DFT results

## HfFeRh4Zn2 (P4/mmm)
r2SCAN meta-GGA results
reflectivity at 450 nm: 55 %
reflectivity at 550 nm: 52 %
reflectivity at 633 nm: 54 %
reflectivity at 650 nm: 54 %

## MgPtP (Pmc2_1)
r2SCAN meta-GGA results
reflectivity at 450 nm: 43 %
reflectivity at 550 nm: 43 %
reflectivity at 633 nm: 43 %
reflectivity at 650 nm: 42 %

## Ba3Pt7Au2 (R-3m)
r2SCAN meta-GGA results
reflectivity at 450 nm: 50 %
reflectivity at 550 nm: 55 %
reflectivity at 633 nm: 58 %
reflectivity at 650 nm: 59 %

## Mg4Pt2InSi (P-6m2)
r2SCAN meta-GGA results
reflectivity at 450 nm: 46 %
reflectivity at 550 nm: 51 %
reflectivity at 633 nm: 59 %
reflectivity at 650 nm: 59 %

## PdPtAuZn (F-43m)
r2SCAN meta-GGA results
reflectivity at 450 nm: 55 %
reflectivity at 550 nm: 58 %
reflectivity at 633 nm: 58 %
reflectivity at 650 nm: 59 %

## NbFeIrGa (F-43m)
r2SCAN meta-GGA results
reflectivity at 450 nm: 51 %
reflectivity at 550 nm: 50 %
reflectivity at 633 nm: 52 %
reflectivity at 650 nm: 52 %

## Y3Pd8Au (R3m)
r2SCAN meta-GGA results
reflectivity at 450 nm: 57 %
reflectivity at 550 nm: 56 %
reflectivity at 633 nm: 52 %
reflectivity at 650 nm: 52 %

## Y2NiGe (P2_1/m)
r2SCAN meta-GGA results
reflectivity at 450 nm: 43 %
reflectivity at 550 nm: 52 %
reflectivity at 633 nm: 49 %
reflectivity at 650 nm: 49 %